crystal & symmetry & case & functional & remark & result & lab value \\
\hline
Y3Sc2Al2N7 & C2/m & S substituting for N (next to 3 Al and 3 Y), 1 in 21 & DFT-r2SCAN & - & calculated largest Eg near the Fermi energy 0.322 eV; calculated E_LUMO − E_HOMO 0.000 eV & - \\
Ag2BiO3 & Pc & - & SevenNet-0 (machine-learned potential) & - & formation enthalpy -0.61 eV atom⁻¹ & - \\
ZrPtSi & P6_3mc & point defect Fe_Pt, substitution level 1/12 & DFT-PBEsol & - & energy of substitution 1.05 eV & - \\
MgAg2Sn & P4/mmm & point defect In_Sn, substitution level 1/8 & DFT-PBEsol & doubtful & energy of substitution 0.01 eV & - \\
Sr2AsCl & R-3m & (11-20) surface, 6.7 Å film & HISS & - & calculated minimum vertical band gap 1.108 eV & - \\
Zr2AuAg & P4/mmm & - & DFT-PBEsol & - & softest optical mode frequency at q = 0 (negative if unstable) 85.29 cm^-1 & - \\
β-CaB2H8 & P4_2/m & point defect H_i×, 44-atom cell, chemical potentials of the pure elements & DFT-HSE06 & doubtful: it includes the strain energy of another functional's geometry & formation energy E_f 3.27 eV & - \\
K3TcC4N4O2 & P-1 & point defect V_K× (4-fold site), 28-site supercell & r2SCAN+D3(BJ) & - & net spin magnetisation per cell 1 μB; highest spin moment of any atom 0.256 μB & - \\
Sr5Au2O8 & I4/mmm & - & M06 & - & calculated band gap 3.90 eV & - \\
Ca2SnO4 & Pbam & Au substituting for Sn, 1 in 4 & WC & - & net spin magnetisation per cell 0.999 μB; highest spin moment of any atom 0.316 μB & - \\
(001) BaMg2Au surface & Cmcm & thickness t = 12.6 Å & DFT-HSE06 & doubtful: it includes the strain energy of another functional's geometry & specific surface energy 0.66 J m-2 & - \\
(001) MoGe2O6 surface & C2/c & thickness t = 10.6 Å & SevenNet-l3i5 (machine-learned potential) & - & specific surface energy 0.90 J m-2 & - \\
Mo2SSeTe2 & Pm & point defect S_Mo× (next to 1 S, 1 Se and 4 Te), 36-site supercell & rVV10 & doubtful & net spin magnetisation per cell 0.169 μB; highest spin moment of any atom 0.075 μB & - \\
Ag2Cu2Al3 & R3m & neutral Ag vacancy (next to 9 Ag and 3 Cu), 28-atom cell, from the pure elements & PET-OMat-S (machine-learned potential) & - & formation energy E_f 0.85 eV & - \\
YTeBr & Pmmn & 2D sheet, number of layers: 1 & HSE03 & - & calculated band gap 1.98 eV & - \\
(11-20) Sc2ZrN3 surface & P-3m1 & thickness t = 9.5 Å & DFT-PBEsol & - & near-Fermi-level density of states (DOS, window half-width ≈ 0.2 eV) 0.277 states/eV per atom & - \\
Ta4Mo3 & I4/mmm & neutral Ta vacancy (8-fold site), 35-atom cell, Mo-rich & DFT-HSE06 & doubtful: it includes the strain energy of another functional's geometry & formation energy E_f 5.00 eV & - \\
tetragonal LiLuF4 & - & - & r2SCAN+SOC & - & calculated band gap 7.43 eV & band gap 11.0 eV (scheelite) \\
Ta2Co3 & Fdd2 & - & DFT-r2SCAN & - & volume per atom 13.1 Å³/atom & - \\
SnGe13 & Imm2 & point defect V_Ge× (site 2 of 7), germanium-rich, 28 atoms/cell & DFT-PBEsol & - & formation energy E_f 1.59 eV & - \\
Hf2ZrNbN4 & R-3m & - & DFT-PBEsol & - & softest optical mode frequency at q = 0 (negative if unstable) 93.46 cm^-1 & - \\
(001) CdGa2GeO6 surface & C2/c & thickness t = 10.5 Å & vdW-DF2 & - & ionization energy 7.41 eV & - \\
Sr2AuCu & P2_1/m & point defect Hf_Sr (next to 3 Au and 4 Cu), substitution level 1/16 & DFT-HSE06 & - & near-Fermi-level density of states (DOS, window half-width ≈ 0.4 eV) 0.488 states/eV per atom & - \\
In4Ga3N7 & R3m & point defect In_Ga× (site 1 of 3), 42-site supercell & DFT-HSE06 & - & calculated largest Eg near the Fermi energy 0.998 eV; calculated E_LUMO − E_HOMO 0.998 eV & - \\